1. Al1 Br1 H1 [Immm]: r2SCAN meta-GGA (remark: doubtful: it relaxed to a cell whose proportions differ from the given one's by over 8%) mean atomic volume 28.0 A^3/atom
2. BaSr5SSe3Te2 [Cm], -1.6% uniaxial strain along [100]: HSE06 hybrid DFT calculated lowest direct band-gap energy E_dir 2.730 eV, strain-induced change in total energy 2.128 meV atom⁻¹, σ_uniaxial (tensile > 0) -1.302 GPa
3. Ba2 Ir1 O6 Zn1 [Fm-3m], under biaxial strain of -2% in the (001) plane: DFT (PBEsol) (remark: not the ground state) lowest ω_opt(Γ) (< 0 if imaginary) 69.88 1/cm
4. potassium aurate (KAuO2) [C2/m]: SevenNet-0+D3(BJ) (machine-learned potential) (remark: without LO-TO splitting) ω_max(Γ) 543 1/cm
5. TaMoAu2 [Cmmm]: r2SCAN meta-GGA heat of formation 0.11 eV atom⁻¹
6. Al1 Ca3 O1 [Pm-3m]: DFT-LDA mean atomic volume 20.9 A^3/atom
7. I6 Mn1 Na2 Sn1 [R3]: PBEsol+SOC magnetic moment per atom 0.50 μ_B/atom
8. Al3 In1 P3 Sb1 [Pmm2]: DFT (PBEsol) heat of formation -0.33 eV atom⁻¹
9. Ge2 Se6 Te1 [C2/m]: rVV10 lowest ω_opt(Γ) (< 0 if imaginary) 42.75 1/cm
10. Fe1 Ge1 Os1 Rh1 [F-43m]: r2SCAN meta-GGA (remark: without LO-TO splitting) ω_max(Γ) 237 1/cm
11. As4 Sn3 Y1 [Pm-3m]: OFR2 calculated Eg 0.00 eV
12. Cd2 S2 Se2 Sn1 [Fmm2]: TASK hole eff. mass (directional harmonic avg.) 0.578 m₀
13. MgCd7SSe7 [P3m1], -1% biaxial strain in the (0001) plane: DFT (PBEsol) (remark: without LO-TO splitting) ω_max(Γ) 304 1/cm
14. Ag1 Cs2 O2 Rb3 Te1 [Pmm2]: AM05 (remark: doubtful: it includes the strain energy of another functional's geometry) heat of formation -0.93 eV atom⁻¹
15. ordered YSb0.5As0.5 [P4/mmm]: WC (remark: doubtful: it includes the strain energy of another functional's geometry) YSb–YAs mixing energy (Fm-3m endmembers as reference) 56.36 meV atom⁻¹
16. Hf1 O9 Pb3 Ti2 [P4mm]: HSE06 hybrid DFT (remark: doubtful: two programs disagree under PBEsol) c-axis lattice parameter 13.35 Å